Calculated properties

monoclinic AlInO<sub>3</sub> (Cm, No. 8) by PBE0@PBE -> theoretical E<sub>gap</sub> 4.14 eV
trigonal SnSi<sub>2</sub>Ge<sub>3</sub> (P3m1, No. 156), Sb incorporated on the Ge sublattice (next to 1 Ge and 3 Sn), substituted fraction x = 1/12 by AM05 (remark: doubtful) -> DOS near E<sub>F</sub> (about ±0.4 eV) 0.177 states/eV per atom
Mg4AlSb (R-3m) by PBEsol -> DOS near E<sub>F</sub> (about ±0.2 eV) 0.239 states/eV per atom
hexagonal MoW<sub>3</sub>Te<sub>8</sub> (P-6m2, No. 187), neutral W vacancy (site 2 of 2), 36-atom simulation cell, with respect to the elemental phases by PET-OMat-S (machine-learned potential) (remark: doubtful: it includes the strain energy of another functional's geometry) -> formation energy E<sub>f</sub> 2.12 eV
Al4In2PAs5 (Pm) by SCAN (remark: doubtful: it includes the strain energy of another functional's geometry) -> formation enthalpy -0.52 eV/atom
cubic aluminium nitride (Fm-3m, No. 225), (001) surface plane, 22.2 Å thick film by PBEsol -> mean NN distance 2.017 Å, geometric slab thickness excluding atomic radii 20.31 Å, shortest interatomic distance 1.997 Å
monoclinic Sb<sub>4</sub>SSe<sub>2</sub>Te<sub>3</sub> (Cm, No. 8) by PBE+D3(BJ) -> formation enthalpy -0.22 eV/atom
rocksalt tin(II) selenide, (110) surface plane, 10.5 Å thick film by PBE (remark: doubtful: it includes the strain energy of another functional's geometry) -> surface energy 0.35 J/m²